Computed values

Holes in olivine-type LiInGeO4 was studied in HSE06 + SOC, where its thermopower at 900 K for a doping level of 1e+18 cm⁻³ equals 829 μV/K, its thermopower at 900 K for a doping level of 1e+19 cm⁻³ equals 631 μV/K, its thermopower at 900 K for a doping level of 1e+20 cm⁻³ equals 433 μV/K and its thermopower at 900 K for a doping level of 1e+21 cm⁻³ equals 240 μV/K. Na5InS4 (P2_1/m) was studied in r²SCAN, where its max. phonon frequency equals 342 cm^-1, its maximum ω_LO(Γ) equals 342 cm^-1, its average phonon frequency ⟨ω⟩ equals 172 cm^-1, its equivalent Debye temperature for the first phonon frequency moment equals 330 K, its largest phonon band gap equals 0 cm^-1 and its vibrational zero-point energy equals 32.0 meV per atom. YBiV2O8 (I-4m2) (at 300 K) was studied in r²SCAN, where its frequency below which phonons contribute 50% of κ_L in 100 nm grains equals 63 cm^-1 and its frequency below which phonons contribute 90% of κ_L in 100 nm grains equals 299 cm^-1. BaIn2Te2S2 (Cccm) (temperature: 600 K) was studied in r2SCAN+rVV10, where its median heat-carrier MFP equals 10 nm, its v_median of heat-carrying phonons equals 1.6 km/s and its median τ_ph (heat carriers) equals 6.1 ps. Holes in SnGeTe2 (Pm) was studied in HSE06 + SOC, where its maximum power factor per unit relaxation time (PF/τ) for Seebeck magnitudes ≥ 100 μV/K at room temperature equals 12 ×10¹⁰ W/(m K² s). Cu3O2F2 (P21/c) was studied in r²SCAN, where its phonon free energy at 50 K equals 55 meV per atom, its phonon free energy at 100 K equals 53 meV per atom, its phonon free energy at 200 K equals 41 meV per atom, its phonon free energy at 298 K equals 21 meV per atom, its phonon free energy at 600 K equals -78 meV per atom and its phonon free energy at 1000 K equals -267 meV per atom. Within r²SCAN, KCu4S3 (P4/mmm) is found to have a phonon free energy at 50 K of 27 meV per atom, a phonon free energy at 100 K of 21 meV per atom, a phonon free energy at 200 K of -2 meV per atom, a phonon free energy at 298 K of -37 meV per atom, a phonon free energy at 600 K of -186 meV per atom and a phonon free energy at 1000 K of -443 meV per atom. KAg2SbS4 (I-42m) was studied in HSE06 + SOC, where its intrinsic thermopower at 600 K equals -398 μV/K and its intrinsic thermopower at 900 K equals -271 μV/K.